When orthorhombic Li1 Nd1 Pb2 S4 [Cmmm, #65] is calculated with r2SCAN+rVV10 (remark: 4f moments left out), the magnetic moment is 0.00 μB per atom.

When tetragonal Tc2 Zr1 [I41/amd, #141] is calculated with r²SCAN, the magnetic moment is 0.00 μB per atom.

When NpHS [P-6m2] is calculated with r²SCAN, the magnetic moment is 0.00 μB per atom.

We ran r²SCAN on AuSnBi [F-43m] and found that its magnetic moment is 0.00 μB per atom.

When tetragonal In2 Li1 Nb2 Re1 [P4/mmm, #123] is calculated with PBEsol, the magnetic moment is 0.00 μB per atom.

We ran vdW-DF3-opt2 on Mg2PtTe2I4 [P-3m1] and found that its magnetic moment is 0.00 μB per atom.

We ran r²SCAN on triclinic Bi1 K5 Mo1 O4 [P-1, #2] and found that its magnetic moment is 0.00 μB per atom.

When cubic Cs2 Ge2 O3 [I213, #199] is calculated with r²SCAN, the magnetic moment is 0.00 μB per atom.

We ran r²SCAN on SrCaS2 [R-3m] and found that its magnetic moment is 0.00 μB per atom.

We ran r2SCAN+rVV10 on tetragonal Mg2 Rh1 [I4/mmm, #139] and found that its magnetic moment is 0.00 μB per atom.

We ran LDA on trigonal Ni1 S2 Ti1 [P3m1, #156] and found that its magnetic moment is 0.00 μB per atom.

When tetragonal Ba3 Hf2 O7 [I4/mmm, #139] is calculated with r²SCAN, the magnetic moment is 0.00 μB per atom.

When NbOBr2 [Imm2] is calculated with r2SCAN+D4, the magnetic moment is 0.00 μB per atom.

When rhombohedral H1 Li2 [R-3m, #166] is calculated with rev-vdW-DF2, the magnetic moment is 0.00 μB per atom.

When orthorhombic C6 Ca1 [Cmcm, #63] is calculated with r²SCAN, the magnetic moment is 0.00 μB per atom.

When rhombohedral Cu1 O1 Sc3 [R-3c, #167] is calculated with r2SCAN+rVV10, the magnetic moment is 0.00 μB per atom.